When the SrRh12B6(10-11) surface (R-3m) is calculated with r2SCAN, the electron work function is 3.73 eV.
When the Dy4GaS2(011) surface (Cmcm) is calculated with r2SCAN, the electron work function is 2.70 eV.
When the (010) surface of FeNiAl5 (Amm2) (no spin) is calculated with r2SCAN, the electron work function is 4.33 eV.
When the Na2HgPb(110) surface (Cmcm) is calculated with r²SCAN+rVV10, the electron work function is 3.13 eV.
When the Na5Pd2Tl5(31-2) surface (C2/m) is calculated with r2SCAN, the electron work function is 2.65 eV.
When the SmNiSb2(001) surface (P4/nmm) (ISPIN = 1) is calculated with r2SCAN, the electron work function is 4.71 eV.
We ran r2SCAN on the scandium monogermanide(101) surface (Cmcm) and found that its electron work function is 4.10 eV.
When the InSn2Te3(10-11) surface (P-3m1) is calculated with r²SCAN+rVV10, the electron work function is 4.32 eV.
When the (031) surface of ScO (Pmmn) is calculated with r2SCAN, the electron work function is 3.30 eV.
When the Ta3W2(107) surface (I4/mmm) is calculated with r²SCAN+rVV10, the electron work function is 4.59 eV.
We ran PBEsol on the (100) surface of Mg2Hg (Pnma) and found that its electron work function is 3.64 eV.
We ran r2SCAN on the ordered TbSe0.5S0.5(10-14) surface (R-3m) and found that its electron work function is 2.39 eV.
We ran r2SCAN on the (001) surface of TaPt3 (Pmmn) and found that its electron work function is 5.24 eV.
When the PrPd4Sb2(310) surface (P42/mnm) is calculated with r2SCAN, the electron work function is 4.06 eV.
When the ScPt2In2(011) surface (Pmmn) is calculated with r²SCAN+rVV10, the electron work function is 3.63 eV.
We ran r2SCAN on the (211) surface of A15 Mo3Pt (Pm-3n) and found that its electron work function is 4.44 eV.
We ran r2SCAN on the Sr4Nb25O40(001) surface (P2/m) and found that its electron work function is 4.39 eV.
We ran r2SCAN on the Ho3N2(0001) surface (P-3m1) and found that its electron work function is 4.15 eV.
When the SrPtSn(101) surface (Pnma) is calculated with r²SCAN+rVV10, the electron work function is 2.58 eV.
We ran r2SCAN on the MnTiSe4(001) surface (P2/m) and found that its electron work function is 5.53 eV.
When the Zr3O(01-12) surface (R-3c) is calculated with r2SCAN, the electron work function is 3.55 eV.
When the Sr2Ge3(010) surface (Cmcm) is calculated with r2SCAN, the electron work function is 2.17 eV.
When the SrAu3Ga4(102) surface (P4/mmm) is calculated with r2SCAN, the electron work function is 3.91 eV.
We ran r2SCAN on the Ca3Ni4Si4(101) surface (Immm) (ISPIN = 1) and found that its electron work function is 2.66 eV.